Compound	Space group	Case	Method	Result
monoclinic hafnium oxide	P2_1/c	S(O)-Sc(Hf) pair, charge +1, on the O site with 3 Hf at 2.04 to 2.14 Å, atom: Sc with 6 O at 2.02 to 2.29 Å and 1 S at 2.46 Å, part of the defect	r²SCAN	ground-state Bader charge of Sc 2.04 e
niobium carbide	Fm-3m	vacancy-mediated Sc diffusion, on Nb's site, paired with a vacancy of Nb	r²SCAN	Bader charge on Sc in the most stable configuration 1.70 e; magnetic moment of Sc in the lowest-energy state 0 Bohr magnetons; ground-state relaxation volume -1.7 Å3; shortest Sc-C distance in the lowest-energy state 2.27 Å
2H-aluminum nitride	-	Sc(Al)-N(i) pair, charge -1, atom: Sc with 5 N at 2.05 to 2.11 Å, part of the defect	r²SCAN	ground-state Bader charge of Sc 1.82 e
niobium nitride	P-6m2	vacancy-mediated Sc diffusion, on Nb's site, paired with a vacancy of Nb	r²SCAN	net Bader charge of the Sc atom in the transition state 1.68 e; μ(Sc) at the transition state 0 Bohr magnetons; defect relaxation volume in the saddle-point configuration -1.5 Å3; shortest Sc-N interatomic distance at the saddle point 2.22 Å; shortest Sc-Nb interatomic distance at the saddle point 2.87 Å